At the HISS + transition-state theory with r²SCAN prefactors level, interstitial molecular H2 in amorphous In-Ga-Zn-O with In:Ga:Zn of 3:1:1 (mean over sites beside voids) (remark: a learned potential made the glass; not checked against measurements) shows a log10 of the lowest-barrier hop's rate per second (charge 0, H2 moves to another place, at 100 °C) of -1.5, a log10 of the lowest-barrier hop's rate per second (charge 0, H2 moves to another place, at 250 °C) of 2.4 and a log10 of the lowest-barrier hop's rate per second (charge 0, H2 moves to another place, at 400 °C) of 4.6.

At the r²SCAN on HSE06 geometries level, the Se-In pair (Se_Si–In_Si) in silicon (charge 0, spin 1/2, about C3v symmetry, nucleus: Si with 3 Si at 2.34 Å and 1 Se at 2.48 Å, with the most spin, mean of 3 alike) (remark: probably depends on the cell's size; the isotropic part lacks core polarization) shows an isotropic ²⁹Si hyperfine coupling a of -40.2 MHz and an axial ²⁹Si hyperfine coupling b (A∥ = a + 2b) of -13.3 MHz.

According to PBEsol ΔSCF on r²SCAN+rVV10 geometries, a Si atom (bonded to 4 Br, and to N of the surface) of intact adsorbed SiBr4 on bare TiN(100) surface (coverage 0.86 per nm²) (remark: not checked against measurements; partly dissociated, with a bond stretched by over 18%; at best metastable, as a reacted form is lower) has a core-level Si 2p3/2 binding-energy shift (relative to Si bonded to 4 Br in gaseous SiBr4, after adding the adsorbate-free surface's work function) of -5.64 eV.

At the DD-r²SCAN level, Os on Zn's site in wurtzite ZnO [P63mc] (in its lowest form at each charge) (remark: the spin is unsure; not checked against measurements) shows a transition level above valence band (+2/+1) of 2.63 eV, a pressure coefficient of the transition level's height above the valence band (+2/+1) of -15 meV/GPa and a pressure coefficient of the transition level's depth below the conduction band (+2/+1) of 30 meV/GPa.

At the r²SCAN on r²SCAN+rVV10 geometries level, a Cl atom (bonded to W; Cl-W 2.35 Å) of intact adsorbed WCl6 on adsorbate-free Ir (111) facet (coverage 0.98 per nm²) (remark: at best metastable, as a reacted form is lower) shows a Bader charge of Cl (ground state) of -0.49 e.

At the transition-state theory on RPBE//r²SCAN+rVV10 level, the reaction GeH4(g) → GeH3* + H* (dissociative adsorption; GeH3 goes to the B atom and H to the Ge atom) at the two atoms of one dimer (bare Ge and bare B) on clean Ge(001)-(2×1) surface (2.56 nm² cell) (remark: r2SCAN+rVV10 missed its lab check on barriers; a barrierless path may exist; one fragment hasn't reached its own site; the saddle may be that of another motion) shows a log10 of the rate of crossing the barrier in s⁻¹ (from the gas at 1 Torr, per free site, 300 °C) of 1.1, a log10 of the rate of crossing the barrier in s⁻¹ (from the gas at 1 Torr, per free site, 400 °C) of 1.5 and a log10 of the rate of crossing the barrier in s⁻¹ (from the gas at 1 Torr, per free site, 500 °C) of 1.9.

At the transition-state theory on RPBE//r²SCAN+rVV10 level, the etch step F2(g) → F (on a further Si) + F (on the site's neighbour Ge and a further Ge), with the surface's Ge-Ge parted (the first reaction of F2 near the Si-Ge back bond of (*Ge)2(*GeF)SiF) on Si0.5Ge0.5(100)(2×1) with two F per dimer (one on each atom) (at a site with one Si that starts bonded to F at 1.59, Ge at 2.38, Ge at 2.39 and Ge at 2.46 Å, 1.22 nm² cell) (remark: r2SCAN+rVV10 missed its lab check on barriers; another bond may react more easily; one random arrangement of the alloy) shows a log10 of the rate of crossing the barrier in s⁻¹ (from the gas at 1 Torr, per free site, 25 °C) of -3.2, a log10 of the rate of crossing the barrier in s⁻¹ (from the gas at 1 Torr, per free site, 250 °C) of -0.6 and a log10 of the rate of crossing the barrier in s⁻¹ (from the gas at 1 Torr, per free site, 600 °C) of 1.0.

At the r²SCAN+rVV10//rev-vdW-DF2 level, the reaction Ni(Me-amd)2* → Ni(Me-amd)* + Me-amd* on Al/Ni-terminated NiAl(110) precovered with 12.2 Al per nm² (1.64 nm² cell, Me-amd: N,N'-dimethylacetamidinate) (remark: the same calculation in rev-vdW-DF2 missed its lab check on clean surfaces' barriers; the surface itself rearranges; an adsorbed state may be short-lived; the barrier may be far too high, as the top wasn't joined to the reactant; no saddle, as the path falls straight to the products; further bonds break past the saddle) shows an energy of the proposed path's top above the adsorbed reactant of 0.45 eV.

According to r2SCAN, Sr substituting for Ga (Sr_Ga) in monoclinic gallium(III) oxide (on the Ga site with 6 O neighbours at a mean 2.00 Å, net spin 2 μB at charge +1 and 1 μB at charge 0, in a metastable form at charge 0) (remark: the same atoms are lower as another defect; one charge would lose its carrier to a band; such energies were too low in their lab check) has a vertical emission energy if radiative (electron capture at charge +1) of 2.29 eV.

At the HISS level, H interstitial adjacent to the In-terminated InAs(001)/HfO2 interface (6.2 Å into the InAs from interface 1, the upper cation-terminated (001) face of InAs against HfO2, bonded to 1 As at charge +1, bonded to 1 In at charge -1, Fermi level at the VBM of InAs, against H2 molecules) (remark: one site in one model; its depth differs with its charge; not checked against measurements) shows a formation energy (charge -1) of 2.44 eV.

At the optB86b-vdW on r²SCAN geometries level, vacancy-assisted In migration in cubic titanium monocarbide [Fm-3m] (on C's site, paired with a vacancy of C, rich limits set by the pure elements or spontaneous vacancies, ignoring other compounds) (remark: the same calculation in r2SCAN missed its lab check; diffusion in real samples may be far faster) shows an activation energy of diffusion with equilibrium vacancies (Ti-rich) of 2.98 eV and an activation energy of diffusion with equilibrium vacancies (C-rich) of 3.85 eV.

At the HSE06 on r²SCAN geometries level, β-Ga2O3 (C2/m) with Mn on 8.33% of the Ga sites (3.2×10²¹ cm⁻³) (periodic array of neutral dopants, site beside 6 O, at the undoped r2SCAN lattice, site symmetry m, no spin-orbit coupling) (remark: not checked against measurements; another form is close in energy, and other methods may prefer it) shows a share of the conduction band edge on Mn of 2.2 % and a spin splitting of the conduction band edge (minority minus majority) of 0.025 eV.

At the HSE06 level, Ce substituting for Zr (Ce_Zr) in ordered Hf0.5Zr0.5O2 [P21] (an ordered alloy) (remark: a further charge may be stable; not checked against measurements) shows a highest stable charge of 0.00 e.

At the HSE06 level, the Ta-N pair (Ta_Hf–N_O) in monoclinic hafnia [P21/c] (charge -1, spin 1/2, on the O site with 4 Hf at a mean 2.20 Å, about C1 symmetry, nucleus: N with 3 Hf at 2.11 to 2.16 Å and 1 Ta at 2.12 Å, part of the defect, 2.12 Å from the atom with the most spin) shows a principal ¹⁴N hyperfine value (smallest in size) of 0.56 MHz, a principal ¹⁴N hyperfine value (middle in size) of -3.03 MHz, a principal ¹⁴N hyperfine value (largest in size) of -3.58 MHz and a core-polarization part of the isotropic ¹⁴N hyperfine coupling of -0.29 MHz.

At the RPBE on r²SCAN+rVV10 geometries level, the HfN/Zn0.67Mg0.33O/HfN stack in short circuit ((0001)-oriented wurtzite film, N-terminated (111) electrodes) (8 cation planes thick, ordered alloy with zigzag chains of the rarer cation, rock-salt HfN strained to fit the film, abrupt single-domain model) (remark: not checked against measurements; an electrode reconstructed; a band edge is near the Fermi level in r2SCAN+rVV10, so carriers may spill into the film) shows an out-of-plane electric field in the film (negative if it opposes the polarization) of -3.3 MV/cm.

At the HSE06 on r²SCAN geometries level, an O atom (bonded to 1 In and 2 Ga; 3.22 Å from the defect) at interstitial H (charge -1; as a hydroxyl; nearest metals Ga at 2.5 Å, Ga at 2.6 Å, In at 2.7 Å, In at 3.2 Å and Ga at 3.2 Å) in amorphous In-Ga-O with In:Ga = 1:2 (remark: such values missed their lab check; a learned potential made the glass; metals trap two of the electrons, and in HSE06 such forms are almost never as stable as charge +1) shows a quadrupole coupling C_Q of ¹⁷O of 5.10 MHz.

At the HISS level, an O vacancy with added NH near the interface of Al2O3 on Al0.25Ga0.75N(0001) (0.8 Å into the amorphous Al2O3 from interface 1, the Ga face, (0001), of Al0.25Ga0.75N against Al2O3) (remark: one site in one model; shallow levels aren't counted) shows a stable charge with the Fermi level at the VBM of Al0.25Ga0.75N of 2 e and a stable charge with the Fermi level at the CBM of Al0.25Ga0.75N of 0.00 e.

According to PBEsol, non-polar orthorhombic (Pbcn) Hf0.5Zr0.5O2 with N on 1.56% of the anion sites and F on 1.56% of the anion sites (stress-free, one quasi-random Hf16Zr16O62NF cell) (remark: not checked against measurements) has a shortest edge of the pseudocubic cell of 4.954 Å, a middle edge of the pseudocubic cell of 5.200 Å and a longest edge of the pseudocubic cell of 5.687 Å.

At the r2SCAN level, a Zn atom (bonded to 4 O; 3.18 Å from the defect) at interstitial H (charge -1; as H on metal; nearest metals Zn at 1.6 Å, Ga at 1.8 Å, Ga at 2.9 Å, Zn at 3.1 Å and Zn at 3.2 Å) in amorphous Ga-Zn-O with Ga:Zn = 2:1 (remark: not checked against measurements; a learned potential made the glass; usually not the lowest form at this charge; without the cell's charged background, about 0.2 eV higher per unit of positive charge; with the core hole its sign may differ) shows an initial-state Zn 1s binding-energy shift (relative to its element's mean in the defect-free film) of -0.37 eV and an initial-state Zn 1s binding-energy shift (relative to the same atom without the defect) of -0.10 eV.

At the r2SCAN level, O_i diffusion in zinc telluride (path: the lowest for long-range travel, charge 0) (remark: it may have changed its form; not checked against measurements) shows a migration barrier at +2% biaxial strain in the (001) plane in the most favourable orientation of 0.850 eV.

According to r²SCAN+rVV10 with HSE06 band edges, Re on As's site in monoclinic As2Se3 [P21/c] (on the 4e site with 3 Se neighbours at a mean 2.43 Å, with chemical potentials relative to the elements of 0 eV for Re and 0 eV for As) (remark: a lower state may be missing; not checked against measurements) has a formation energy with Fermi level in mid gap of 2.14 eV.

At the rev-vdW-DF2 level, the cleavage of adsorbed AlH(hfac) into surface-bound AlH and hexafluoroacetylacetonate fragments on Cu(111) (hfac: hexafluoroacetylacetonate) (remark: this method puts whole depositions too far uphill) shows a reaction energy (each species adsorbed separately) of 1.85 eV.

At the HSE06 on r²SCAN geometries level, a Zn atom (bonded to 4 O; 3.21 Å from the defect) at an O vacancy holding two H (charge 0; as two H on metals; the missing O was bonded to 2 In and 2 Zn; nearest metals Zn at 1.8 Å, In at 2.2 Å, In at 2.4 Å, Zn at 2.6 Å and Ga at 3.3 Å) in amorphous InGaZnO_x (In/Ga/Zn molar ratio 1/1/2) (remark: such values missed their lab check; a learned potential made the glass) shows a quadrupole coupling C_Q of ⁶⁷Zn of -25.0 MHz.

At the r2SCAN level, the La-C pair (La_Al–C_Al) in alpha-aluminum oxide (charge -1, C1 symmetry, local vibrational mode: the 2nd highest of 2, an asymmetric O-C-O stretch) (remark: its lab check passed, but had no case like this) shows a harmonic wavenumber of 1035 cm-1 and a harmonic wavenumber (¹³C in place of ¹²C at the defect's C) of 1014 cm-1.

According to RPBE//r²SCAN+rVV10, the reaction H(g) → H(surface) on Ag(111) + 13.9 H/nm² (adsorbed on the bare surface) (0.86 nm² cell) (remark: r2SCAN+rVV10 missed its lab check) has a mean reaction energy (from zero up to this coverage) of -1.85 eV.

According to transition-state theory with Eckart tunneling on ωB97M-V//ωB97X-D3(BJ), the gas-phase reaction Hf(CH3O)(MeCp)2(CH3) + HOSiH2OSiH2OH → Hf(OSiH2OSiH2OH)(CH3O)(MeCp)2 + CH4 (path: direct proton transfer from the second OH; second reactant: a molecular model of a pair of neighbouring silanols; surface modeled: silica) (remark: not checked against measurements; overstated, as the saddle lies below the reactants) has a log10 of the reaction probability per collision (100 °C, high-pressure limit) of -9.4, a log10 of the reaction probability per collision (200 °C, high-pressure limit) of -9.4, a log10 of the reaction probability per collision (300 °C, high-pressure limit) of -9.3 and a log10 of the reaction probability per collision (400 °C, high-pressure limit) of -9.3.

According to RPBE ΔSCF on r²SCAN+rVV10 geometries, a surface Ta atom (bonded to 5 N, and to I of the adsorbate; 0.6 Å below the adsorbate-free surface's top heavy atom; one of 4 alike) beside reacted SiI4 (split into I2Si (on Ta) and 2 × I (on Ta)) on distorted, bare (100) slab of cubic TaN (coverage 0.65 per nm²) (remark: its lab check passed, but had no case like this; the thin slab distorts; the surface is metastable, as it has a lower form; the slab is probably too thin, so it may be 0.4 eV off; its calibration, in a metal, may not carry over; other products may be lower) has a core-level Ta 4f7/2 binding energy (from the Fermi level, calibrated to one measured line) of 23.81 eV.

According to HISS, C on O's site with added H near the interface of amorphous Al2O3 on amorphous InGaZnO4 (6.3 Å into the amorphous InGaZnO4 from interface 2) (remark: one site in one model; includes a wider rearrangement of the stack; an unsure charge correction; the passivant doesn't stay bonded at the defect; not checked against measurements) has a binding energy (positive if bound) relative to a free H atom (charge +4 before and after) of -0.12 eV.

At the r²SCAN+rVV10 level, a surface N atom (bonded to Al, and to Ti of the adsorbate; accepting an H bond from N; 0.1 Å below the adsorbate-free surface's top heavy atom) beside the adsorbed product of the step N-H* + TiCl4 → N-TiCl3* + HCl on (10-10) surface of AlN with one NH2 group bound to each outermost aluminum atom and one hydrogen atom to each outermost nitrogen atom (coverage 1.08 per nm²) (remark: the product may have lower forms) shows a bond length N-Al of 1.79 Å, a bond length N-Ti (to the adsorbate) of 1.70 Å and a hydrogen-bond length from H to its acceptor (accepted from N) of 2.13 Å.

At the r²SCAN+rVV10 with PBEsol's Born charges and ε∞ level, rutile TiO2 codoped with 1 Y_Ti and 1 P_Ti per 16 f.u. (lowest arrangement found, stress-free, space group P1, the ideal rutile cell's axes a ≤ b, single domain at 0 K and fixed strain) (remark: this method missed its lab check; the rutile cell can't hold a distortion that may lower it; the cell is polar, so this may be a frozen ferroelectric's response; undoped rutile TiO2 comes out much too soft) shows a permittivity between fields of ±1 MV/cm (along c) of 140, a polarization induced by 1 MV/cm (along c, in the stiffer sense) of 11.82 μC/cm², an energy density stored at 1 MV/cm (along c, in the stiffer sense) of 5.10 J/cm³, a polarization induced by 1 MV/cm (along c, in the softer sense) of 12.88 μC/cm² and an energy density stored at 1 MV/cm (along c, in the softer sense) of 5.59 J/cm³.

According to PBEsol, Nb cluster with 5 atoms on Ta(110) (unreacted with the surface) (remark: the same calculation in r2SCAN+rVV10 missed its lab check) has an energy of the heaped or upright form less the flat-lying form of 0.78 eV.

At the r2SCAN level, an O atom (bonded to 2 In and 1 Ga; to 2 In and 2 Ga without the defect; 3.25 Å from the defect) at interstitial H (charge +1; as a hydroxyl; nearest metals In at 2.6 Å, Ga at 2.6 Å, In at 2.7 Å, In at 2.8 Å and In at 3.5 Å) in amorphous In-Ga-O with In:Ga = 2:1 (remark: such values missed their lab check; a learned potential made the glass) shows a quadrupole coupling C_Q of ¹⁷O of 3.33 MHz and a field-gradient asymmetry η of 0.25.